Formula & Symmetry & Method & Refractive index at 589 nm (across c) & Refractive index at 589 nm (along c) \\
\hline
rhombohedral CsBiF$_6$ & R$\bar{3}$ & r²SCAN shifted to the HSE06 gap & 1.53 & 1.54 \\